HSE06 hybrid DFT predicts that Cs4FeGa3S8 in P1, No. 1 has a theoretical band gap E_g of 3.01 eV.
r2SCAN meta-GGA predicts that K2Mg3SiP4 in C222, No. 21 has a formation energy from the elements of -0.69 eV per atom.
Ziman's formula (on r2SCAN's electron-phonon coupling, with PBEsol's spin-orbit correction) predicts that Sc6Sb5Te in P4/mmm, No. 123 (spin-orbit: if heavy) has a d ln ρ_e-ph/dT at T = 300 K (r2SCAN, SOC-corrected where applicable) of 0.367 % per K.
HSE06+D3 gives chalcopyrite CdSiP2 a formation energy from the elements of -0.25 eV per atom. Experimentally, it has a formation enthalpy of -108.8 kJ/mol, or -0.2819 eV/atom.
Boltzmann equation in PET-MAD, on a structure that the potential relaxed and DFT didn't predicts that AgZnInSe3 in Cm, No. 8 (temperature: 300) has a relative coherence contribution to the lattice thermal conductivity at 300 K (BTE, machine-learned potential) of 5.84 %, a four-phonon scattering rate normalized to the total rate for heat-carrying phonons at 300 K (BTE with MLP force constants) of 28.2 %, a Λ_50 at 300 K (phonon BTE, MLIP) of 35.3 nm, an a-axis lattice thermal conductivity at 300 K (BTE, machine-learned potential) of 1.60 W/m-K, a lattice thermal conductivity along the b axis at 300 K from the Boltzmann transport equation with a machine-learning potential of 1.84 W/m-K and a c-axis κ_lat at 300 K from Boltzmann transport with a machine-learned force field of 1.64 W/m-K.
r2SCAN meta-GGA gives Sr2CuGeSi2 in Fmmm, No. 69 a K_0 of 64 GPa.
BSE on r2SCAN predicts that Cd(NH2)I in Pnma, No. 62 has a X-ray linear dichroism (XLD) at the nitrogen K edge of 5.80 Mb and an energy of the first N K-edge peak below the conduction band minimum (BSE) of 0.3 eV.
r2SCAN+rVV10 predicts that hexagonal Sc3In in P63/mmc has a magnetization M of 0.47 μB per atom. As measured, it has a saturation moment per atom of 0.045 μB (hexagonal).
r2SCAN's bands fitted to HSE06's (with spin-orbit coupling) gives Mg4ZnSe5 in R3m a band gap used in the calculation (HSE06 with spin-orbit coupling) of 2.89 eV.
r2SCAN meta-GGA predicts that a (01-14) slab of La3ZnGa2 in P-3m1, No. 164 has a surface energy per unit area of 0.84 J m⁻².
HSE06 with independent particles, at long wavelengths gives KSc2F7 in Cmmm, No. 65 a static birefringence Δn (HSE06, IPA) of 0.018 and a HSE06 independent-particle refractive index in the long-wavelength limit of 1.47.
r2SCAN meta-GGA predicts that the (001) surface of Y5AuTe4 in I4/m has a surface energy per unit area of 0.55 J m⁻².